Simulation summary

Calculations on a surface Al atom (bonded to 3 F and 3 O; 1.6 Å below the surface's top heavy atom; one of 10 alike) of fluorinated α-Al2O3(1-102), with 8.2 terminal F and 8.2 bridging F per nm² with r²SCAN+rVV10 (remark: the surface is metastable, as it has a lower form) yield a minimum Al–F bond length of 1.62 angstrom, a largest bonded Al–F distance of 2.04 angstrom, a minimum Al–O bond length of 1.86 angstrom and a largest bonded Al–O distance of 2.16 angstrom.